Within r²SCAN, the (Cl_O–La_Al) defect complex in α-Al2O3 is found to have a binding energy (positive if they attract) (Cl_O(+1) + La_Al(+1) → Cl_O–La_Al(+2)) of 0.39 eV and a binding energy (positive if they attract) (Cl_O(+1) + La_Al(0) → Cl_O–La_Al(+1)) of 0.70 eV.